Simulation summary

| formula | space group | case | functional | result |
|---|---|---|---|---|
| Fe₄CoNi₁₅ | #123 | - | PBEsol | lattice parameter along the a axis 3.480 Å; c lattice constant 17.47 Å; calculated density 9.128 g/cm³; mean NN distance 2.459 Å; distance from nickel to the closest atom in its first coordination shell 2.456 Å; longest Ni–X distance (X = first-shell neighbor) 2.469 Å |
| H4CrO2Cl2 | C2/m | spins parallel | PBEsol | lattice parameter along the a axis 7.601 Å; cell parameter along the b axis 8.297 Å; c lattice constant 3.802 Å; calculated density 2.301 g/cm³; mean NN distance 1.349 Å |
| SrAuAs | #187 | +0.8% (0001) biaxial strain | r2SCAN | lattice parameter along the a axis 4.516 Å; c lattice constant 12.81 Å; calculated density 7.914 g/cm³; mean NN distance 2.854 Å; distance from strontium to the closest atom in its first coordination shell 3.341 Å; longest Sr–X distance (X = first-shell neighbor) 3.408 Å |
| Y2Ni2In | Immm | - | r2SCAN | lattice parameter along the a axis 4.322 Å; cell parameter along the b axis 5.639 Å; c lattice constant 8.185 Å; calculated density 6.825 g/cm³; mean NN distance 2.649 Å |